Computed values

crystal & space group & functional & states at the Fermi level [per eV per atom] \\
\hline
TiTaWRh & #216 & DFT-r2SCAN & 0.31 \\
Rh3ZnIn2 & P4/mmm & DFT-r2SCAN & 0.23 \\